DFT results

1. ZnMg4SeTe4 (Cm, No. 8), +2.25% biaxial strain in the (001) plane: HSE06 calculated Eg^dir 2.760 eV, harmonic mean of the directional hole effective masses 0.424 m_e, strain energy 5.377 meV per atom, average in-plane stress (σxx + σyy)/2 (tensile > 0) 1.214 GPa
2. Al3PtFe2 (P4/mmm, No. 123), -2% uniaxial strain along [100]: PET-OMat-S (machine-learned potential) strain energy 2.333 meV per atom, uniaxial tensile stress (negative in compression) -3.081 GPa